Formula & Symmetry & Functional & Remark & Result \\
\hline
CaSbS$_2$Br & C2/m & r2SCAN+rVV10 & - & computed least direct gap 1.90 eV; computed band gap with spin-orbit coupling 1.78 eV \\
RhSe$_3$O$_9$ & Cc & r²SCAN & - & electron density of states mass 9.4 m_e; effective density of conduction states at 300 K 7.3e+20 per cm³; distance to the next conduction band of its spin 0.00 eV; distance to the conduction bottom of the other spin 1.60 eV; hole mass 3.5 m_e; hole density of states mass 5.4 m_e \\
Sc3NiAl2 & P4/mmm & r²SCAN & - & elastic constant (C11) 135 GPa; elastic constant (C12) 63.0 GPa; elastic constant (C13) 84.3 GPa; elastic constant (C33) 86.7 GPa; elastic constant (C44) 69.9 GPa; elastic constant (C66) 81.0 GPa \\
La-Ru-Pt-Sn compound La$_3$RuPt$_2$Sn$_3$ & P$\bar{6}$2m & r²SCAN & metallic, and in good metals electrons carry most of the heat & bulk over shear modulus 2.44; longitudinal sound speed 3.98 km/s; transverse sound speed 2.05 km/s; mean sound speed 2.29 km/s; Debye temperature 238 K; minimum lattice thermal conductivity 0.55 W/(m K) \\
W2CoB2 & Immm & r²SCAN & - & states at the Fermi level 0.47 per eV per atom \\
barium calcium aluminum fluoride (BaCaAlF$_7$) & P2/c & r²SCAN & - & electron density of states mass 0.54 m_e; effective density of conduction states at 300 K 9.9e+18 per cm³; distance to the next conduction band 0.23 eV; hole density of states mass 17 m_e; effective density of valence states at 300 K 1.8e+21 per cm³; distance to the next valence band 0.00 eV \\
SnNS & P2$_1$/c & r2SCAN+rVV10 & - & field gradient Vzz (S) -0.20 ×10²¹ V/m²; field gradient's asymmetry (S) 0.68; quadrupole coupling size (S) 0.342 MHz; highest NQR line (S) 0.184 MHz \\
RbTa$_3$O$_{12}$Te$_2$ & Pbcm & r²SCAN & - & electron mass (along c) 0.64 m_e; electron mass (along b) 4.9 m_e; electron mass (along a) 5.0 m_e \\
nickel platinum silicide (Ni$_2$PtSi) & I4/mcm & r²SCAN & - & permittivity at 633 nm (ε1) -2.3; permittivity at 633 nm (ε2) 31 \\
Ba-La-In compound BaLaIn$_6$ & Pmm2 & r²SCAN & - & interband ε2 (3 eV) 15; interband ε2 (5 eV) 4.1 \\
C$_{15}$H$_{16}$IN$_3$O$_5$ & P$\bar{1}$ & r2SCAN+rVV10 & - & energy above hull 296 meV/atom; cohesive energy 4.80 eV/atom; density 1.87 g/cm³; formation energy with spin-orbit coupling -0.222 eV/atom \\
zirconium boride (ZrB) & Pnma & r²SCAN & - & elastic constant (C44) 162 GPa; elastic constant (C55) 142 GPa; elastic constant (C66) 163 GPa \\
sodium lithium titanium oxide (Na$_5$Li$_3$Ti$_5$O$_{14}$) & P1 & r²SCAN & - & electrons per atom (filled shells, Ti 3d) 2.0; band centre from the valence band top (filled shells, Ti 3d) -2.75 eV; electrons per atom (filled shells, O 2p) 5.0; band centre from the valence band top (filled shells, O 2p) -1.82 eV \\
V-Mo-Cr compound V$_4$Mo$_5$Cr & P4/mmm & r²SCAN & - & states at the Fermi level 0.55 per eV per atom \\
brannerite-type V$_2$MnO$_6$ & - & r2SCAN+U & - & mean Bader charge (Mn) 1.67 e; mean Bader charge (V) 2.34 e; mean Bader charge (O) -1.06 e \\
Mg7Ag2Zn2 & Imm2 & r²SCAN & - & nearest neighbours (Mg–Zn) 2.72 Å; nearest neighbours (Mg–Ag) 2.77 Å \\
VHg$_3$O$_2$F$_6$ & C2/m & r2SCAN+U+rVV10 & - & computed band gap 0.9 eV \\
BaAgInSn2 & I4mm & r²SCAN & - & elastic constant (C11) 63.3 GPa; elastic constant (C12) 38.0 GPa; elastic constant (C13) 42.9 GPa; elastic constant (C33) 66.5 GPa; elastic constant (C44) 25.6 GPa; elastic constant (C66) 21.6 GPa \\
Rb2HgTe & Fm-3m & r2SCAN+rVV10 & - & mean electron effective mass 0.40 m_e \\
CaMgSnCl6 & P-31c & r2SCAN+rVV10 & - & electron mass (in the ab plane) 1.3 m_e; electron mass (along c) 1.1 m_e \\
francium manganese chloride (Fr$_3$MnCl$_5$) & I4/mcm & r2SCAN+U+rVV10 & - & computed least direct gap 4.49 eV; computed band gap with spin-orbit coupling 4.42 eV \\
alpha-eucryptite (AlLiSiO$_4$) & - & r²SCAN & - & hole mass (in the ab plane) 6.0 m_e; hole mass (along c) 5.5 m_e \\
C7H8AgN3O4 & P-1 & r²SCAN & - & r2SCAN gap without the coupling 2.93 eV \\
aluminum chromium oxide (AlCrO$_4$) & Cmmm & r2SCAN+U & - & plasma frequency 1.14 eV; rms Fermi velocity 1.52 ×10⁵ m/s; resistivity times mean free path 65.4 ×10⁻¹⁶ Ω m²; lowest plasma frequency 0.98 eV; highest plasma frequency 1.33 eV; resistivity times mean free path along best axis 45.2 ×10⁻¹⁶ Ω m² \\